4H-SiC in P63mc, B on C's site next to vanadium (V, which isn't a vacancy) on Si's site, 4H polytype, charge -1, spin 1/2, on the quasi-cubic site of C and the quasi-cubic site of Si, about Cs symmetry, nucleus: Si with 4 C at 1.86 to 1.90 Å, 3.0 Å from the atom with the most spin, mean of 2 alike | DD-PBE0 on HSE06 geometries (remark: a mean over unlike nuclei or directions; sensitive to the k-mesh) | Voronoi spin population of the atom: 0.008 electrons
monoclinic HfO2 in P2_1/c, no. 14, Ta-Si pair (Ta_Hf–Si_Hf), charge 0, spin 1/2, about C1 symmetry, nucleus: Ta with 7 O at 1.97 to 2.24 Å, part of the defect, 4.0 Å from the atom with the most spin | HSE06 | Voronoi spin population of the atom: 0.013 electrons | s-orbital spin population in the atom's PAW sphere: 0.002 electrons | d-orbital spin population in the atom's PAW sphere: 0.014 electrons